Computed values

initially adsorbate-free Mo(110) slab with S added at an areal density of 4.8 nm⁻², recoil ejection of MoS from the surface, recoil of 11.47 eV along the outward normal given to the entire MoS group with the ligands it shares with neighbours, 10 Mo–Mo, 1 Mo–S and 2 S–Mo surface bonds, Mo 1.74 Å beneath the top atom, cell area 0.84 nm², 0 K, one trajectory by r2SCAN molecular dynamics → kinetic energy of the MoS along the normal (at 131.94 fs) 1.66 eV, kinetic energy of the MoS along the normal (at 166.96 fs) 1.09 eV, kinetic energy of the MoS along the normal (at 208.21 fs) 0.82 eV